First-principles data

Calculations on AgInSn2 in No. 123 with BLYP yield a density of states within about 0.2 eV of the Fermi level of 0.415 states/eV per atom and a mean Fermi velocity of 9.200 10⁵ m/s.
Calculations on MgHfO3 (magnesium hafnate) in No. 148 with WC yield an energy of formation of -3.3 eV per atom.
Calculations on La2Pb2SO3Cl2 in No. 6 with PBEsol yield a volume of 23 Å³ per atom.
Calculations on Cu2In4SbPSe4 in No. 21 with r2SCAN (remark: without LO-TO splitting) yield a top optical phonon of 308 cm⁻¹.
With PET-MAD-S 1.6 (machine-learned potential), we obtain for monoclinic aluminum niobate in No. 12 a volume of 12 Å³ per atom.
Calculations on BeCdO2 in No. 31 with evGW0@r²SCAN yield a calculated band gap of 2.9 eV.
With PET-OMat-S (machine-learned potential), we obtain for Ag2TiSeTe2 in No. 36 a lowest optical phonon at the zone centre (negative if imaginary) of 19.20 cm⁻¹.
Calculations on Ti3Zr in No. 65 with BLYP yield a density of states within about 0.2 eV of the Fermi level of 1.867 states/eV per atom and a mean Fermi velocity of 3.179 10⁵ m/s.